DFT results

compound, symmetry, case, method, remark, result
alpha-quartz silica, P3221, "vacancy–vacancy defect pair (V_O–V_Si), net spin 0 μB at charge 0 and 1 μB at charge -1, in a metastable form at charge -1", HSE06, a lower electronic state was found; one vibration describes it poorly; such values missed their lab check, "electron–phonon coupling strength (Huang–Rhys factor) in charge state 0, from the geometry of charge state -1 79; energy of the effective phonon mode at charge 0, 1D configuration coordinate for the 0/-1 transition 37 meV; electron–phonon coupling strength (Huang–Rhys factor) in charge state -1, from the geometry of charge state 0 250; energy of the effective phonon mode at charge -1, 1D configuration coordinate for the 0/-1 transition 16 meV"
isolated neutral Xe–Pt atom pair, -, "lowest electronic state found, relative to the separate atoms", scalar-relativistic ωB97M-V, not checked against measurements, interaction energy at a separation of 0.4 Å 8904.7 eV; interaction energy at a separation of 0.45 Å 6215.3 eV; interaction energy at a separation of 0.5 Å 4495.9 eV; interaction energy at a separation of 0.6 Å 2515.2 eV; interaction energy at a separation of 0.7 Å 1456.7 eV; interaction energy at a separation of 0.8 Å 874.3 eV
reaction MoF6* + SiH3* → MoF5* + SiH3F* on the Si-terminated Mo3Si(110) surface, -, -, optB88-vdW//rev-vdW-DF2, this method puts whole depositions too far uphill, reaction energy for separately adsorbed reactants and products -1.45 eV
OH-terminated amorphous InGaZnO4 (6.9 OH/nm²), -, "reaction O-ZrCl3* + H2O → O-ZrCl2(OH)* + HCl (co-reactant's ligand exchange; following O-H* + ZrCl4 → O-ZrCl3* + HCl; the grafted Zr is bonded to one O and one OH of the surface), 1.16 nm² cell", transition-state theory on r2SCAN+rVV10, this method missed its lab check on barriers; a higher saddle may lie on the way; one patch of a glass that a learned potential made; other bonds change too; the products lie above the transition state; the reference surface relaxed to a lower form, "lg(r/s⁻¹) per free surface site, gas → TS, 1 Torr, 200 °C 1.1; lg(r/s⁻¹) per free surface site, gas → TS, 1 Torr, 300 °C 1.5; lg(r/s⁻¹) per free surface site, gas → TS, 1 Torr, 400 °C 1.8; base-10 logarithm of the rate constant (s⁻¹) at 100 °C, with the adsorbed state as the initial state -0.6; base-10 logarithm of the rate constant (s⁻¹) at 200 °C, with the adsorbed state as the initial state 2.4; base-10 logarithm of the rate constant (s⁻¹) at 300 °C, with the adsorbed state as the initial state 4.3"
SiBr* → Br* + Si* on W(110), -, -, rev-vdW-DF2, the saddle is mainly another motion than the bond's breaking, Si-Br bond length in the transition state (breaking bond) 2.32 Å; magnitude of the TS imaginary frequency with the slab atoms held fixed 45 cm^-1; q_Bader(ads) at the TS -0.39 e; ΔE_ZPE‡ for the forward reaction -0.01 eV
gas-phase dissociative ionization e⁻ + Nb(NMe2) → Nb + NMe2⁺ + 2 e⁻, -, -, PBE0-D3(BJ)//ωB97X-D3(BJ), "not checked against measurements; a ground state's spin is unsure; the ion is taken intact, though it has a lower isomer", 0 K thermochemical limit for the reaction 12.06 eV
splitting of adsorbed CO2 into adsorbed CO and one oxygen adatom on the silicon-terminated (10-11) plane of hexagonal MoSi2, -, -, r2SCAN+rVV10//rev-vdW-DF2, the same calculation in rev-vdW-DF2 missed its lab check, "intrinsic activation energy of the surface step, from the adsorbed reactant 0.44 eV; Ea,app (from the gas-phase reactant) -0.28 eV"
bare molybdenum(110), -, "bis(ethylcyclopentadienyl)ruthenium adsorbed on a full inhibitor layer of acetylacetone (enol) (bound by Hacac → C5H7O2* + ½ H2; 3.3 per nm²), less one molecule per cell,, 1.54 nm² cell, gas at 10 Pa", transition-state theory on rev-vdW-DF2//r2SCAN+rVV10, not checked against measurements; with estimated vibrations, "log₁₀ of the equilibrium fractional surface coverage of the undissociated molecule at 250 °C, reactions excluded -8.2"
tetragonal Ti2CN, I41/amd, "Ti-vacancy-assisted migration of Ti-site Ag, an ordered alloy", RPBE on r2SCAN geometries, not checked against measurements; the host rearranges differently round the pair and the lone vacancy, binding energy of the solute–vacancy pair (positive values mean binding) 1.27 eV
tetragonal hafnium silicate, I41/amd, "Hf-site Mn (Mn_Hf), in its lowest form at each charge", HSE06, not checked against measurements, "Ω_rel for q = -2 with EF at the valence-band maximum 6.0 Å3; relaxation volume for q = -2, EF at the CBM -1.9 Å3"
an O vacancy with added 2 H near the interface of amorphous SiO2 on amorphous InGaZnO4, -, 1.6 Å into the amorphous SiO2 from interface 1, TASK, one site in one model; the passivant doesn't stay bonded at the defect; includes a wider rearrangement of the stack; its depth differs with its charge; the same calculation in HSE06 missed its lab check, +4/+2 CTL referenced to the VBM of amorphous InGaZnO4 1.22 eV
SiO2 on the polar faces of 4H-SiC, -, mean line of the regular Si atoms inside the 4H-SiC in a stack, HSE06 ΔSCF, one small model of the interface, "XPS binding energy of Si 2p with respect to the valence band edge of 4H-SiC, calibrated to a single experimental line 99.22 eV"